Crystal, Space group, System, Theory, Remark, ΔE relative to the R-3m ordered structure (100% unlike pairs) [meV per atom]
Co2PtAl4, "R-3m, no. 166", R-3m order with 50% unlike pairs, LDA, doubtful: it includes the strain energy of another functional's geometry, -35.43
TiNb2Ru4Al, R3m, R3m order with 25% unlike pairs, HSE, doubtful: it includes the strain energy of another functional's geometry, 10.37
MgScAu4Zn2, "R3m, no. 160", R3m order with 50% unlike pairs, MACE-MPA-0 (machine-learned potential), -, 31.65
TiW2Mo4Al, "R3m, no. 160", R3m order with 50% unlike pairs, rMS-RPBEl, doubtful: it includes the strain energy of another functional's geometry, 11.28